At the transition-state theory on rev-vdW-DF2//r2SCAN+rVV10 level, the reaction [CH3O3S]* + MoCl5 → Cl* + [CH3O3S]MoCl4* at a full inhibitor layer of methanesulfonic acid (bound by MeSO3H → CH3SO3* + ½ H2; 5.9 per nm²), less one molecule per cell, on bare Mo(110) (1.54 nm² cell, gas at 10 Pa) (remark: not checked against measurements; each molecule is taken to wait as the bound ion; from a constrained structure, not a true saddle; the reference layer relaxed to a lower form; the top may be a constrained point on the way into the layer; with estimated vibrations) shows a log10(k_rev/s⁻¹) at 400 °C of 6.9.
At the RPBE//rev-vdW-DF2 level, Al(CH3CH(CH2)CH3)(CH3) on the Al-terminated γ-TiAl(110) surface (remark: the same calculation in rev-vdW-DF2 missed its lab check; some starts fell apart, so it may be short-lived) shows a formation energy relative to Al(s), CH4(g) and H2(g) of 3.53 eV.
At the r2SCAN+rVV10 level, Na single atom on pristine 1T-phase SnS2 monolayer, free-standing (adsorbed state, relaxed) (remark: this method missed its lab check) shows an atom–sheet distance, measured from the sheet's mid-plane of 3.30 Å.
At the HSE06 on r2SCAN geometries level, a Ga atom (bonded to 5 O; 3.64 Å from the defect) at an O vacancy (charge +2; the missing O was bonded to 2 In and 2 Zn; nearest metals Zn at 1.6 Å, Zn at 1.9 Å, In at 2.5 Å, In at 2.6 Å and Ga at 3.0 Å) in amorphous InGaZnO4 cooled from the melt at 270 K/ps (remark: such values missed their lab check; a learned potential made the glass; includes a lasting rearrangement of the glass) shows a C_Q(⁷¹Ga) of -15.5 MHz.
At the rev-vdW-DF2//r2SCAN+rVV10 level, HNMe2 adsorbed on bare bixbyite In2O3(111) (coverage 0.56 per nm², intact) shows a binding energy to the surface (negative if bound) of -1.21 eV.
According to LDA on r2SCAN geometries, slip by 1/3[1-100] on (0001) in ZnO in P63mc (in the glide set, under 2% tensile biaxial strain in the plane) (remark: not checked against measurements) has an unstable stacking fault energy γ_usf with relaxation only normal to the slip plane of 995 mJ/m² and a generalised stacking fault energy at complete slip, with relaxation restricted to the normal direction of 80.4 mJ/m².
According to optB88-vdW//rev-vdW-DF2, Al(CH3)2Cl adsorbed on the Cl-precovered Al-terminated θ-CuAl2(001) surface (8.2 Cl atoms/nm²) (A = 1.46 nm²) (remark: the same calculation in rev-vdW-DF2 missed its lab check on clean surfaces; the surface itself rearranges) has a ΔE_ads (negative for stable adsorption) of -0.59 eV.
At the ωB97M-V//r2SCAN+rVV10 level, H2 adsorbed on amorphous SiO2 with 4.1 OH per nm², carrying the product of O-H* + Mo(cht)(CO)3 → O-Mo(CO)3(cht·H)* (supercell area of 1.45 nm²) (remark: not checked against measurements; one patch of a glass that a learned potential made; the slab has a lower form) shows a non-dissociative adsorption energy (negative if bound) of -0.18 eV.
According to ωB97X-D3(BJ), gaseous SiH3(OAc)⁺ (doublet, in loosely held pieces, cation of: (acetato)silane) has a minimum Si-H distance of 1.462 Å and a minimum Si-O distance of 1.753 Å.
At the HSE06 on r2SCAN+rVV10 geometries level, a bilayer of WSSe (Se-W-S from the bottom) on MoSSe (S-Mo-Se from the bottom) in AbA CaC stacking (sites lettered from the bottom, anions in capitals, strained to a common lattice) (remark: not checked against measurements) shows an E_v(Γ) vs. top-surface vacuum level of -6.110 eV, a proportion of the valence-band-edge state localised in layer 1 from the bottom of 33 %, a proportion of the valence-band-edge state localised in layer 2 from the bottom of 67 %, a CBM energy at the K point referenced to the top-surface vacuum level of -4.325 eV, a fraction of the CBM state localized on layer 1 from the bottom of 100 % and a fraction of the CBM state localized on layer 2 from the bottom of 0.00 %.
According to PBE0-D3(BJ), gaseous GeH3(SMe) has a Ge-H bond length (central atom to ligand) of 1.524 Å, a Ge-S bond length (central atom to ligand) of 2.209 Å, a q(Ge) of the central atom, IAO of 0.44 e and a net atomic charge of the central germanium atom by Bader partitioning of 1.41 e.
At the r2SCAN with semicore states level, an O atom (bonded to 2 In, 1 Ga and 1 Zn at 1.93 to 2.16 Å) (the lower in coupling of 2 such) in a-InGaZnO (In:Ga:Zn = 2:1:1) (defect-free, melt-quenched sample 2) (remark: such values missed their lab check; a learned potential made the glass) shows a ¹⁷O quadrupolar coupling constant C_Q of -2.35 MHz.
According to LAK ΔSCF on r2SCAN geometries, an In atom (with a share of the trapped electrons; neighbours O at 2.19, 2.25, 2.27, 2.31 and 2.34 Å; nearest metal In at 2.97 Å; 4.12 Å from the defect) at interstitial H (charge -1; as a hydroxyl; nearest metals In at 2.4 Å, In at 2.6 Å, In at 2.7 Å, In at 2.8 Å and Ga at 3.1 Å) in amorphous In-Ga mixed oxide with a molar In-to-Ga ratio of 2:1 (remark: not checked against measurements; a learned potential made the glass; metals trap two of the electrons, and in HSE06 such forms are almost never as stable as charge +1; without the cell's charged background, about 0.2 eV higher per unit of positive charge) has an In 3d chemical shift in binding energy, referenced to the average of all In sites in the defect-free film of -0.19 eV.
At the DLPNO-CCSD(T)/CBS//B3LYP-D4 plus ωB97M-V/SMD solvation level, the aqueous reaction H2O + GeH2(OH)(GeH3) → GeH4 + GeH2(OH)2 (undissociated molecules at 1 mol/L in pure water, no explicit solvent) (remark: checked against only a few measurements) shows a ΔG_rxn at 25 °C of -14.8 kJ mol⁻¹.
At the PBEsol on HSE06 geometries level, the point defect Ge_Al in alpha-Al2O3 in #167 (charge -2, spin 1/2, about C3 symmetry, nucleus: Ge with 3 O at 2.05 Å, part of the defect and with the most spin) (remark: this charge is never the stable one; the isotropic part lacks core polarization) shows an a_iso(⁷³Ge) of -3.33 MHz and a ⁷³Ge axial hyperfine parameter b (defined by A∥ = a + 2b) of -40.8 MHz.
According to r2SCAN+rVV10, the polar Pca2₁ phase of Hf0.5Zr0.5O2 with 6.25 cat.% Gd and compensating vacancies on 1.56% of O sites (0 GPa, Hf15Zr15Gd2O63 quasirandom supercell, single configuration) has a cell volume per cation of 33.94 Å^3 and an average polar anion displacement relative to the fluorite structure of 0.274 Å.